compound  symmetry  case  theory  κ-weighted median phonon group velocity for transport along the least conductive direction [km/s]  median τph (heat carriers, lowest-κ direction) [ps]
orthorhombic Bi2MgCaSr  Cmc21, no. 36  temp. 300 K  r2SCAN+rVV10  1.1  15